The ligand transfer F* + BBr3 → Br* + BFBr2, which hands Br to a top Si atom (originally bonded to 3 O and 1 F) on α-cristobalite SiO2(101) at a surface fluorine density of 4.9 nm⁻² (surface unit cell of 1.63 nm²) was studied in r²SCAN+rVV10 (remark: not checked against measurements), where its adsorption energy before reaction (negative if bound) equals -0.38 eV, its reaction energy (from the separated reactants to the separated products) equals -0.08 eV, its reaction energy (from the separated reactants to the adsorbed products, before desorption) equals -0.45 eV and its desorption energy of the gaseous product equals 0.37 eV.

A surface Hf atom (bonded to 6 O, and to N of the adsorbate; 1.8 Å below the adsorbate-free surface's top heavy atom; one of 2 alike) beside the adsorbed product of the step O-H* + Mo(NtBu)2(NMe2)2 → O-Mo(NtBu)2(NMe2)* + HNMe2 on monoclinic HfO2(-111) hydroxylated to 2.3 bridged and 2.3 terminal OH groups/nm² (0.76 nm⁻² coverage) was studied in r²SCAN ΔSCF on r²SCAN+rVV10 geometries (remark: its lab check passed, but had no case like this; the product may have lower forms; less sure for a transition metal in a compound), where its core-level Hf 4f7/2 binding-energy shift (relative to the substrate's own line) equals 0.02 eV, its initial-state part of the Hf 4f7/2 shift (relative to the substrate's own line) equals 0.05 eV and its final-state (screening) part of the Hf 4f7/2 shift (relative to the substrate's own line) equals -0.03 eV.

MoO2Cl2(ads) → MoO2Cl(ads) + Cl(ads) on the Mo(111) surface was studied in rev-vdW-DF2 (remark: the barrier may be too low, as DFT didn't follow the whole path; it probably has a faster way to split), where its Mo-Cl distance in the transition state (breaking bond) equals 2.88 Å, its magnitude of the transition state's imaginary frequency (rigid slab) equals 76 cm-1, its net Bader charge on the adsorbate in the transition state equals -1.99 e and its zero-point correction to the forward barrier equals -0.02 eV.

The etch step *Cu + *H → CuH(g) (the Cu is an adatom, and takes H from the terrace) on Cu(100) bearing 1.0 terrace H per nm² (surface unit cell of 1.01 nm²) was studied in RPBE//r²SCAN+rVV10 (remark: not checked against measurements), where its reaction energy (to the separated products) equals 2.02 eV, its reaction energy (to the adsorbed products, before desorption) equals 0.17 eV and its desorption energy of the gaseous product equals 1.85 eV.

Within PBEsol ΔSCF on r²SCAN+rVV10 geometries, a Si atom (bonded to H and 3 N, and to O of the surface) of intact adsorbed SiH(NMe2)3 on amorphous InGaZnO4 bearing 6.9 OH groups per square nanometer (0.86 nm⁻² coverage) (remark: not checked against measurements; one small patch, and a learned potential made the glass; the surface is metastable, as it has a lower form; at best metastable, as a reacted form is lower) is found to have a core-level Si 2p3/2 binding-energy shift (relative to Si bonded to H and 3 N in gaseous SiH(NMe2)3) of -0.21 eV.

Within RPBE//rev-vdW-DF2, the reaction Ir(MeCp)(chd)(g) + 9/2 H2(g) → Ir(s) + 6 C2H4(g) (chd: 1,3-cyclohexadiene) (remark: this method missed its lab check, putting depositions too far uphill) is found to have an electronic reaction energy of -0.47 eV, a reaction free energy with each gas at 1 bar (200 °C) of -1.32 eV, a reaction free energy with each gas at 1 bar (300 °C) of -1.60 eV and a reaction free energy with each gas at 1 bar (400 °C) of -1.86 eV.

A Si atom (in Cl5Si2; bonded to 2 Cl and Si, and to N of the surface) of reacted Si2Cl6 (split into Cl5H2NSi2 (with NH2 from the slab, with no bond to the surface) and Cl (on Al)) on AlN(0001) with 75% NH2 and 25% NH3 on the top-layer Al sites (1.00 nm⁻² coverage) was studied in r²SCAN ΔSCF on r²SCAN+rVV10 geometries (remark: its lab check passed, but had no case like this; the slab has an unscreened polarization field; the slab's own field lowers the top's lines by roughly 0.55 eV against the substrate's; other products may be lower), where its core-level Si 2p3/2 binding energy (from the vacuum level of the adsorbate-free surface, calibrated to one measured line) equals 106.76 eV.

Germanium at a substitutional site complexed with antimony at a substitutional site (Ge_Si–Sb_Si) in diamond cubic silicon in Fd-3m (charge +1, atom: Sb with 3 Si at 2.55 Å and 1 Ge at 2.60 Å, part of the defect) was studied in PBEsol ΔSCF on r²SCAN geometries (remark: such values missed their lab check, which had only other elements; one k-point can split like atoms by about 0.3 eV), where its core-level Sb 3d binding-energy shift (relative to Sb on Si's site at charge +1) equals -0.04 eV.

The reaction O-H* + TiCl4 → O-TiCl3* + HCl (first ligand exchange) on hydroxyl-covered α-Al2O3(0001) surface bearing 15.3 bridging OH groups nm⁻² (surface cell area 1.37 nm²) was studied in HSE06-D3(BJ)//r²SCAN+rVV10 (remark: r2SCAN+rVV10 missed its lab check on barriers), where its activation barrier (from an intermediate) equals 0.67 eV, its transition-state energy (relative to the separated reactants) equals -1.05 eV, its reverse barrier (from an intermediate) equals 0.73 eV and its overall barrier (largest rise from any state to a later one, desorption included) equals 1.21 eV.

the fcc Rh Σ11 (113)[1-10] symmetric tilt GB with Ni at the boundary (substitutional solute on the Rh site, 1.19 atoms nm⁻²) was studied in LDA + Landauer transport (remark: the same calculation in r2SCAN missed its lab check on pure metals' clean boundaries; what a magnetic solute adds depends strongly on the functional; the functionals differ on the solute's moment; may not be converged; its magnetic state is unsure), where its specific resistance of one spin channel alone (spin up) equals 0.433 fΩ m² and its specific resistance of one spin channel alone (spin down) equals 0.433 fΩ m².

Within CCSD(T)//ωB97X-D3(BJ), gaseous O2 (name: oxygen) (remark: not checked against measurements) is found to have a vertical ionization energy of 12.27 eV and an anion vertical detachment energy of 0.75 eV.

Within transition-state theory on r²SCAN+rVV10 (no better than guessing on published processes), the initial uptake of tetrakis(dimethylamido)zirconium after the inhibitor (dimethylamino)trimethylsilane (100 Pa; a full layer wherever it stays) on bare W(110) versus amorphous SiO2 with 4.1 OH per nm² (precursor at 10 Pa) (remark: this method missed its lab check on sticking probabilities; first steps on ideal surfaces, not a film's selectivity; one patch of a glass that a learned potential made; the slab has a lower form; this approach missed its lab check on selectivity; uptake on SiO2 may be too high; uptake on W(110) may be too high) is found to have a log10 of the uptake rate on W(110) over that on SiO2 (150 °C) of 8.2 and a log10 of the uptake rate on W(110) over that on SiO2 (250 °C) of 6.4.

the Ti_Sc substitutional defect in the Σ11(113)[1-10] STGB of AuCu3-type Al3Sc (solute at the Sc site with the most free volume, 1 atom per 1.11 nm²) was studied in r2SCAN (remark: not checked against measurements), where its segregation energy from a substitutional site in bulk Al3Sc (negative if bound) equals 0.28 eV.

Within CCSD(T)//ωB97X-D3(BJ), the dissociation of an isolated ReOF2 molecule into ReF2 and O⁻ upon capture of a free electron (remark: not checked against measurements; some of this molecule's thresholds have a large triples correction) is found to have a thermochemical threshold energy at 0 K of 5.31 eV.

Within r²SCAN + harmonic transition-state theory on rescaled RPBE geometries and vibrations, O_i migration in Co (cobalt) in P63/mmc (ferromagnetic, in the slowest direction, nearly isotropic) (remark: the same calculation in RPBE missed its lab check on diffusivities; this functional tends to overestimate metals' moments) is found to have a log10 of the diffusivity in m²/s (100 °C) of -19.1, a log10 of the diffusivity in m²/s (400 °C) of -13.6, a log10 of the diffusivity in m²/s (800 °C) of -11.1, an activation energy of diffusion (Arrhenius slope at 400 °C) of 0.91 eV and a log10 of the diffusion prefactor D0 in m²/s (400 °C) of -6.8.

a free pair of neutral yttrium and technetium atoms (lowest electronic state found, unrestricted calculation) was studied in scalar-relativistic r²SCAN, where its expectation value of S² (0.3 Å apart) equals 0.00, its expectation value of S² (0.35 Å apart) equals 2.00, its expectation value of S² (0.4 Å apart) equals 1.00, its expectation value of S² (0.45 Å apart) equals 0.73, its expectation value of S² (0.5 Å apart) equals 0.73 and its expectation value of S² (0.6 Å apart) equals 0.18.